{"compound": "triclinic Ta₃WS₆Te₂", "space_group": "P1", "method": "rVV10", "a-axis lattice constant [angstrom]": 3.366, "length of lattice vector b [angstrom]": 5.900, "c lattice constant [angstrom]": 13.60}
{"compound": "(010)-oriented orthorhombic Ru₃CuAl₈ surface", "space_group": "Immm", "system": "12.5-Å-thick slab", "method": "r²SCAN+SOC", "DOS within ~0.2 eV of EF [states/eV per atom]": 0.187}
{"compound": "CaRuCoAs2", "space_group": "I-4m2", "system": "(100) surface, 5.9 Å film", "method": "HSE06", "calculated energy band gap [eV]": 0.00}
{"compound": "monoclinic GaB₂P₃", "space_group": "Cm", "method": "HSE06", "calculated max. energy gap near EF [eV]": 1.030, "calculated HOMO-LUMO gap [eV]": 1.030}
{"compound": "rhombohedral BeHg₆Te₇", "space_group": "R3", "system": "Zn-for-Hg substitution (Zn_Hg) (site 1 of 2), on 1 of 12 sublattice sites", "method": "SOGGA11", "remark": "doubtful: it includes the strain energy of another functional's geometry", "ΔE_sub [eV]": -0.30}
{"compound": "hexagonal Ti₆CoSb₂", "space_group": "P6̄2m", "method": "HSE03", "DOS within ~0.4 eV of EF [states/eV per atom]": 0.729}
{"compound": "trigonal Hf₂TaS₄Se₂", "space_group": "P3̄m1", "system": "P-for-S substitution (P_S) (site 2 of 2), on 1 of 16 sublattice sites", "method": "rVV10", "remark": "doubtful", "ΔE_sub [eV]": 2.34}
{"compound": "Ni8P", "space_group": "I4/mmm", "method": "WC", "remark": "doubtful: it includes the strain energy of another functional's geometry", "E_form [eV per atom]": -0.15}
{"compound": "triclinic InGa₆Sb₇", "space_group": "P1", "system": "neutral Ga monovacancy (V_Ga) (site 3 of 6), 28 atoms per supercell", "method": "HSE06", "calculated max. energy gap near EF [eV]": 0.439, "calculated HOMO-LUMO gap [eV]": 0.000}
{"compound": "rhombohedral LaYScAlO₆", "space_group": "R3", "method": "SevenNet-l3i5+D3(BJ) (machine-learned potential)", "elastic tensor component C44 [GPa]": 51.76, "maximum phonon frequency at Γ (simulation cell) [cm⁻¹]": 664.7, "E_mix (ref. LaSc₂AlO₆ and LaY₂AlO₆, both R3) [meV/atom]": 51.11, "Poisson's ratio (Voigt–Reuss–Hill average)": 0.307, "isotropic aggregate VP [km s⁻¹]": 6.687, "speed of sound (shear waves, polycrystal) [km s⁻¹]": 3.527}
{"compound": "(010)-oriented orthorhombic CaNbBi₂O₈ surface", "space_group": "Cmmm", "system": "7.1-Å-thick slab", "method": "r²SCAN", "⟨dNN⟩ [angstrom]": 2.036, "separation of the film's two opposite outermost atomic planes [angstrom]": 6.705, "minimum interatomic distance [angstrom]": 1.850}
{"compound": "(010)-oriented orthorhombic MnFe₄Ni surface", "space_group": "Amm2", "system": "5.7-Å-thick slab", "method": "HSE06", "total magnetic moment per atom [μB/atom]": 2.83}